Computed values

DFT (r2SCAN) gives Mg3As2 (magnesium arsenide) (No. 12) a hole conductivity effective mass (directional harmonic mean) of 0.402 m_e.